Computed values

With WC, we obtain for KAg3ZnC6N6 (space group P312) (remark: doubtful: it includes the strain energy of another functional's geometry) a heat of formation of 0.3 eV per atom.
Calculations on Sr2CdZnO2Te2 (space group P3m1) with LAK yield a heat of formation of -1.8 eV per atom.